Calculated properties

Formula; experimental value; Theory; Spin magnetic moment of Mn [μB]
L10 MnPt; ordered moment 4.3 μB (for Mn, atomically ordered); PBE; 3.68